monoclinic GePbSi2C3Sn in Pm, #6 / r2SCAN+rVV10 (remark: doubtful: it includes the strain energy of another functional's geometry) / ΔE_mix vs. Pmm2 GeSi3C3Sn and Pmm2 GePb3C3Sn: 75.83 meV per atom